First-principles data

With r2SCAN+rVV10, we obtain for Hf0.75Zr0.25O2 (polar orthorhombic Pca2₁) doped with Mg on 3.12% of the cation sublattice and charge-balanced by vacancies on 1.56% of O sites (no applied stress, one SQS realization with cell contents Hf23Zr8MgO63) a Q_Bader(Mg), mean of 1.77 e, a Q_Bader(Hf), mean of 2.73 e, a Q_Bader(Zr), mean of 2.68 e and a Q_Bader(O), mean of -1.37 e.
Calculations on the monoclinic P21/c phase of ZrO2 with 3.12 cat.% Mg, a compensating O-vacancy site fraction of 1.56% and an uncompensated one of 3.12% (no applied stress, one SQS realization with cell contents Zr31MgO61) with r2SCAN+rVV10 yield a Q_Bader(Mg), mean of 1.77 e, a Q_Bader(Zr), mean of 2.60 e and a Q_Bader(O), mean of -1.35 e.